HfAlLaO5 (space group C2/c, monoclinic) / LAK / calculated smallest direct gap 4.116 eV
SnHf2Se6 (space group C2/m, monoclinic), +1.8% [010]/[100] shear strain / r2SCAN+rVV10 / mean distance to the nearest neighbour 2.653 Å / shortest distance from Hf to its first shell of neighbours 2.636 Å / longest distance from Hf to its first shell of neighbours 2.736 Å
Hf4AuCdC2 (space group P-6m2) / MACE-MPA-0 (machine-learned potential) / lowest optical phonon at the zone centre (negative if imaginary) 35.42 cm⁻¹
Mo4WTa5 (space group P4/mmm, tetragonal) / MACE-MPA-0 (machine-learned potential) / shear modulus (Hill average) 80.48 GPa / Young's modulus (Hill average) 220.1 GPa / elastic constant C11 469.1 GPa / elastic constant C12 180.0 GPa / elastic constant C13 180.9 GPa / elastic constant C33 469.2 GPa
Ni10CuPd (space group P-6m2) / EAM (force field) / elastic constant C44 49.21 GPa / Poisson's ratio (Hill average) 0.308 / longitudinal speed of sound in a polycrystal 5.107 km/s / transverse speed of sound in a polycrystal 2.688 km/s / elastic Debye temperature 396.7 K
ErNaO2 (space group I4_1/amd, tetragonal) / r2SCAN / largest spin moment on one atom 2.920 μB
Al2GaFe5 (space group P4_2/mmc, tetragonal) / PET-OMat-S (machine-learned potential) / shear modulus (Hill average) 59.48 GPa / Young's modulus (Hill average) 146.1 GPa / highest zone-centre vibration of the computed cell 381.7 cm⁻¹ / energy relative to the I4/mmm order 1.503 meV/atom / Poisson's ratio (Hill average) 0.228
TiLi2I6 (space group P-31m, trigonal) / vdW-DF-C09 / calculated band gap 0.60 eV